Computed values

compound; space group; case; method; remark; result
intermetallic Y2CuAl; P4/mmm; -; PET-OMAD-S (machine-learned potential); -; volume per atom 22 Å³ per atom
CeHCl2; P63/mmc; -; r2SCAN+D3(BJ); doubtful: the cell isn't fully relaxed; volume per atom 22 Å³ per atom
RbSrCaO6I; R3; -; r²SCAN; -; volume per atom 16 Å³ per atom
Li2Tl2STe3; C2; -0.5% biaxial strain in the (001) plane; HSE; -; softest optical mode frequency at q = 0 (negative if unstable) 42.11 cm⁻¹
Ba2TiS2Se2; I4/mmm; -; GGA-PBEsol; -; "density of electronic states g(E) within roughly 0.2 eV on either side of the Fermi level 0.180 states/eV per atom; shear modulus (VRH average) 28.80 GPa; Hill Young's modulus E_H 74.20 GPa; elastic tensor component C11 114.0 GPa; elastic tensor component C12 44.51 GPa; elastic tensor component C13 27.11 GPa"
HfNi2P2 (hafnium nickel phosphide); P-3m1; -; HSE; doubtful: the average over energy may be far from the value at the Fermi level itself, and can even change the other way; density of electronic states g(E) within roughly 0.2 eV on either side of the Fermi level 0.518 states/eV per atom
HfTaTi2N2 (hafnium tantalum titanium nitride); Pm; -; r²SCAN; -; mean distance d_avg of the 3 nearest atoms from the Ta site 2.163 Å
ZrWS3Te; P3m1; -; rVV10; -; formation energy -0.8 eV atom⁻¹
AgInSb (silver indium antimonide); Ima2; -; GGA-PBEsol; -; formation energy 0.0 eV atom⁻¹
MgGa2Se2Te2; C2; -1% biaxial strain in the (100) plane; r²SCAN; -; "distance from Mg to its farthest first-shell neighbor 2.804 Å; relative change in the (100) interplanar spacing 0.961 %"
ordered Sc0.5In0.5N; C2/m; ε_[001] = +1.2%, uniaxial; PET-OMat-S (machine-learned potential); -; "ΔE vs. the undeformed cell 1.329 meV per atom; uniaxial stress (tension positive) 2.862 GPa"
AgLi2LaP2; P-3m1; -; Hartree-Fock; -; calculated minimum direct band gap 6.055 eV
MgHgZnCdTe4; Cm; -1% biaxial strain in the (010) plane; GGA-PBEsol; -; softest optical mode frequency at q = 0 (negative if unstable) 23.25 cm⁻¹
Rb2CuAuC4 (rubidium copper gold carbide); Pmmm; under 1 GPa; r²SCAN; -; calculated minimum direct band gap 1.801 eV
Ti6InSb2 (titanium indium antimonide); P-62m; -; r²SCAN; -; formation energy -0.4 eV atom⁻¹
LiMgHgAs (lithium magnesium mercury arsenide); F-43m; -; r²SCAN; -; volume per atom 19 Å³ per atom